Computed values

| crystal | symmetry | case | theory | remark | result |
|---|---|---|---|---|---|
| GaAuZr4 | P4/mcc | neutral Au-on-Zr antisite, 24 atoms per supercell | r²SCAN | - | N(E) within ~0.4 eV of E_F 0.956 states/eV per atom |
| Y2H2ClI3 | P3m1 | - | HISS | - | calculated largest eigenvalue gap in the neighborhood of the Fermi level 4.332 eV; calculated occupied-unoccupied gap 4.332 eV |
| thortveitite-type Mn2P2O7 | C2/m | Fe dopant on a Mn site, 1 in every 8 substituted | GGA-PBEsol | not the ground state | cell spin magnetic moment 39 Bohr magnetons; maximum local spin moment 4.307 Bohr magnetons |
| GaCs3F6 | R-3 | (11-20) surface, 13.4 Å thick | HISS+SOC | - | calculated energy band gap 7.90 eV |